Simulation summary

r²SCAN+rVV10 predicts that cubic K2Sn2O3 has a magnetic moment of 0.00 μB/atom.